crystal, case, method, remark, result
aqueous cleavage of the Si-Si bond of SiH(OH)-SiH2 in the ring SiH(OH)(SiH2)4 (a cluster model of amorphous silicon) by HF, "1 M etchant, 3 more waters treated explicitly, associative channel", ωB97M-V/C-PCM//B3LYP-D4, this method missed its lab check; the change with temperature is unreliable, "log10 of the Eyring rate per bond in s⁻¹ (80 °C, 1 mol/L of etchant) -0.2"
the aqueous cleavage of the Si-N bond of Si(NH2)3-NH2 (a cluster model of silicon nitride) by H2PO4⁻, "3 further explicit waters, etchant at 1 mol/L, associative path", ωB97M-V/C-PCM//B3LYP-D4, this method missed its lab check; the change with temperature is unreliable; ωB97M-V's Si-N barriers are far below those from measured etch rates, "log10 of the Eyring rate per bond in s⁻¹ (80 °C, 1 mol/L of etchant) 4.4; log10 of the Eyring rate per bond in s⁻¹ (160 °C, 1 mol/L of etchant) 4.2"
H₃PO₄-induced splitting of Sc(OH)₂(H₂O)-OSc(OH)₂(H₂O) (Sc₂O₃ model cluster) at its Sc–O bond under aqueous conditions, "3 additional explicit water molecules, 1 M etchant, pathway in which the metal first binds the incoming group", ωB97M-V/C-PCM//B3LYP-D4, "this method missed its lab check; the change with temperature is unreliable; the metal has fewer neighbors than in many solids, so may react far more easily than its film; the metal may hold too few waters; ωB97M-V's barriers on metals are below measured ones; forms with a further bridge, which can be much lower, were left out", "log10 of the Eyring rate per bond in s⁻¹ (80 °C, 1 mol/L of etchant) 2.6; log10 of the Eyring rate per bond in s⁻¹ (160 °C, 1 mol/L of etchant) 4.3"
"SiH-NH + F⁻ reaction (aq, Si–N cleavage, corner site of the Si₄(NH)₆ cage model of silicon nitride, other corners bearing H)", "1 M etchant, 3 more waters treated explicitly, associative channel", ωB97M-V/C-PCM//B3LYP-D4, this method missed its lab check; the change with temperature is unreliable; ωB97M-V's Si-N barriers are far below those from measured etch rates, "log10 of the Eyring rate per bond in s⁻¹ (80 °C, 1 mol/L of etchant) 2.9"
"GeH₂(OH)-SGeH₃ + Br₂ reaction in water (Ge–S bond oxidation, cluster model of GeS₂)", "microsolvated by 3 additional H2O, c(etchant) = 1 mol/L, oxidation in multiple steps", LC-ωPBE-D3(BJ)/SMD//B3LYP-D4, "this method missed its lab check; the change with temperature is unreliable; the vibrations don't confirm a saddle; B3LYP-D4 and ωB97M-V disagree, so the saddle may be misplaced", "log10 of the Eyring rate per bond in s⁻¹ (80 °C, 1 mol/L of etchant) 5.5"
the aqueous cleavage of the Si-Si bond of Si(AsH2)(SiH3)(OH)-SiH3 (a cluster model of silicon with arsenic) by HF2⁻, "3 further explicit waters, etchant at 1 mol/L, associative path", PBE0-D3(BJ)/SMD//B3LYP-D4, this method missed its lab check; the change with temperature is unreliable, "log10 of the Eyring rate per bond in s⁻¹ (80 °C, 1 mol/L of etchant) -0.1"
the aqueous cleavage of the In-O bond of In(OH)F(H2O)-OIn(OH)2(H2O) (a cluster model of In2O3) by OH⁻, "3 further explicit waters, etchant at 1 mol/L, hydrolysis", ωB97M-V/C-PCM//B3LYP-D4, "this method missed its lab check; the change with temperature is unreliable; the metal has fewer neighbors than in many solids, so may react far more easily than its film; the metal may hold too few waters; ωB97M-V's barriers on metals are below measured ones; forms with a further bridge, which can be much lower, were left out", "log10 of the Eyring rate per bond in s⁻¹ (80 °C, 1 mol/L of etchant) 7.1"
aqueous oxidation of the Si-Si bond of SiH(OH)-SiH2 in the ring SiH(OH)(SiH2)3 (a cluster model of amorphous silicon) by HO2⁻, "microsolvated by 3 additional H2O, c(etchant) = 1 mol/L, oxidation in multiple steps", DLPNO-CCSD(T)/CBS//B3LYP-D4 plus ωB97M-V/SMD solvation, this method missed its lab check; the change with temperature is unreliable, "log10 of the Eyring rate per bond in s⁻¹ (80 °C, 1 mol/L of etchant) 8.7"
Ge–Ge bond scission in GeH₂(GeH₃)-GeH₃ (Ge cluster model) by aqueous HF₂⁻ in the presence of NH₄⁺, "direct mechanism with no adduct intermediate, 3 additional explicit waters, preformed etchant complex at 1 mol/L", LC-ωPBE-D3(BJ)/SMD//B3LYP-D4, this method missed its lab check; the change with temperature is unreliable; ωB97M-V's barriers for Ge and SiGe are far above those from measured etch rates, "log10 of the Eyring rate per bond in s⁻¹ (80 °C, 1 mol/L of preassociated etchant) -13.3"
"Ge(SiH₃)₂F-H + H₂O₂ reaction (aqueous Ge-H oxidation, cluster model of SiGe)", "microsolvated by 3 additional H2O, c(etchant) = 1 mol/L, oxidation in multiple steps", PBE0-D3(BJ)/SMD//B3LYP-D4, this method missed its lab check; the change with temperature is unreliable; ωB97M-V's barriers for Ge and SiGe are far above those from measured etch rates, "log10 of the Eyring rate per bond in s⁻¹ (80 °C, 1 mol/L of etchant) -7.6"
the aqueous cleavage of the Ge-O bond of GeH2(GeH3)-OH (a cluster model of germanium) by HF with H3O⁺, "3 further explicit waters, etchant at 1 mol/L, its parts already together, associative path", LC-ωPBE-D3(BJ)/SMD//B3LYP-D4, "this method missed its lab check; the change with temperature is unreliable; rough, as its top isn't a saddle", "log10 of the Eyring rate per bond in s⁻¹ (80 °C, 1 mol/L of preassociated etchant) 9.0"
aqueous cleavage of the Si-O bond of Si(OH)3-OCH3 (a cluster model of deposited SiO2) by HF, "1 M etchant, 3 more waters treated explicitly, associative channel", ωB97M-V/C-PCM//B3LYP-D4, this method missed its lab check; the change with temperature is unreliable, "log10 of the Eyring rate per bond in s⁻¹ (80 °C, 1 mol/L of etchant) 0.9"
attack of HCl in water that splits the Al–N bond of [Al(OH)₃–NH₂]⁻ (an anionic cluster modeling AlN in an alkaline environment), "pathway with the new ligand coordinating to the metal first, 3 additional explicit waters, preformed etchant complex at 1 mol/L", PBE0-D3(BJ)/SMD//B3LYP-D4, "this method missed its lab check; the change with temperature is unreliable; the metal has fewer neighbors than in many solids, so may react far more easily than its film; the metal may hold too few waters; ωB97M-V's barriers on metals are below measured ones", "log10 of the Eyring rate per bond in s⁻¹ (80 °C, 1 mol/L of preassociated etchant) 6.2"
"aqueous cleavage of the Ge-Si bond of GeH-Si at a corner of a ten-atom cage cut from silicon and capped with H, as on a (111) face, with Si elsewhere (a cluster model of SiGe) by HF", "3 extra explicit H2O, [etchant] = 1 M, direct route, no adduct", r2SCAN-D4/SMD//B3LYP-D4, this method missed its lab check; the change with temperature is unreliable; ωB97M-V's barriers for Ge and SiGe are far above those from measured etch rates, "log10 of the Eyring rate per bond in s⁻¹ (80 °C, 1 mol/L of etchant) -15.8"
Ge–Ge bond rupture on OH⁻ attack in aqueous medium (germanium represented by the cluster GeF₃–GeH₃), "1 M etchant, 3 more waters treated explicitly, associative channel", r2SCAN-D4/SMD//B3LYP-D4, this method missed its lab check; the change with temperature is unreliable; ωB97M-V's barriers for Ge and SiGe are far above those from measured etch rates, "log10 of the Eyring rate per bond in s⁻¹ (80 °C, 1 mol/L of etchant) -5.8"
the aqueous cleavage of the Si-O bond of SiH2(OSiH3)-OSiH3 (a cluster model of hydrogen silsesquioxane) by HF, "3 further explicit waters, etchant at 1 mol/L, associative path", DLPNO-CCSD(T)/CBS//B3LYP-D4 plus ωB97M-V/SMD solvation, this method missed its lab check; the change with temperature is unreliable, "log10 of the Eyring rate per bond in s⁻¹ (80 °C, 1 mol/L of etchant) 1.6"